According to LAK with a full core hole on r²SCAN geometries, an O atom (neighbours Ga at 1.89 Å (which has 4 O), Zn at 2.00 Å (2 O), Zn at 2.13 Å (4 O), In at 2.21 Å (5 O); 2.5 Å from the defect) at an O vacancy (charge 0; the missing O was bonded to 2 In and 1 Zn; nearest metals Zn at 1.6 Å, In at 1.9 Å, In at 2.5 Å, Ga at 3.0 Å and Ga at 3.5 Å) in amorphous InGaZnO4 of low density (4.75 g/cm³) (1 eV broadening, energy scale calibrated to ZnO's measured peak) (remark: such values missed their lab check; a learned potential made the glass) has an O K-edge onset energy (σ = 0.25 Mb) of 531.43 eV, a center of mass of the O K-edge XAS spectrum between 528 and 548 eV of 538.40 eV, a location of the 1st of 3 maxima in the O K-edge absorption cross-section of 533.4 eV, a position of the 2nd of 3 oxygen K-edge absorption peaks of 537.9 eV and a position of the 3rd of 3 oxygen K-edge X-ray absorption peaks of 542.4 eV.